## BaO (P4/nmm)
r2SCANh results
V/N: 20.4 Å^3/atom

## Cl4CsOU (P4/m)
r2SCAN meta-GGA results
G: 12 GPa
Young modulus: 30 GPa

## NaCuSc2S4 (R3m)
r2SCAN meta-GGA results
V/N: 19.1 Å^3/atom

## Be2LaRh3 (P6/mmm)
r2SCAN meta-GGA results
ρ_calc: 8.75 g/cc
decomposition energy ΔEd (compound minus competing phases): -3 meV per atom
density of states at the Fermi energy: 0.41 per eV per atom

## NaTlSn2 (P4/mmm)
r2SCAN meta-GGA results
enthalpy of formation: -0.06 eV/atom

## CrF10Mn3 (P-1)
DFT (PBE) results
V/N: 13.7 Å^3/atom

## BaLiP7 (R3m)
r2SCAN meta-GGA results
V/N: 27.3 Å^3/atom

## Be2ZrSiN4 (I-42m)
r2SCAN meta-GGA results
calculated bandgap: 3.28 eV

## F4SrZn (I41/a)
HSE06 hybrid DFT results
calculated bandgap: 7.61 eV

## Bi2O2(SeO3) (Cmc21)
r2SCAN meta-GGA results
ρ_calc: 7.83 g/cc
cohesive energy per atom: 3.81 eV/atom

## Al2CrFeO6 (R3)
r2SCAN+U results
V/N: 9.2 Å^3/atom

## Ni6PtSb (P-6m2)
r2SCAN meta-GGA results
maximum magnetic moment on an individual atom: 0.56 μ_B
saturation magnetisation μ_0M_s: 0.38 T
spin polarization ratio at the Fermi energy (absolute value): 66 %
energy gain of the FM state over the most stable alternative spin configuration: 9 meV per magnetic atom